First-principles data

At the TM level, SScSe(001) surface [C2/m] (20.2 Å film) shows an electron affinity of 4.5 eV.
According to HISS, Br<sub>3</sub>Np(0001) surface [P6<sub>3</sub>/m] (6.5 Å film) (remark: doubtful) has an electron affinity of 3.2 eV.
According to optB88-vdW, AgFPbSe(100) surface [P4/nmm] (12.3 Å film) has an electron affinity of 3.6 eV.
At the HISS level, SeTe<sub>4</sub>Zn<sub>5</sub>(100) surface [I-4m2] (8.5 Å film) shows an electron affinity of 3.2 eV.
According to r²SCAN+rVV10, F<sub>6</sub>NiRh(10-10) surface [R-3] (4.3 Å film) has an electron affinity of 7.7 eV.
According to DFT-LDA, a freestanding sheet of Sb<sub>2</sub>Te<sub>5</sub> has an electron affinity of 4.3 eV.
According to HSE06 hybrid DFT, AsBiK<sub>6</sub>(11-20) surface [P-6m2] (11.9 Å film) has an electron affinity of 2.2 eV.
According to SCAN+rVV10, the (11-20) surface of MgPb2SSe2 [P3m1] (6.1 Å film) has an electron affinity of 3.9 eV.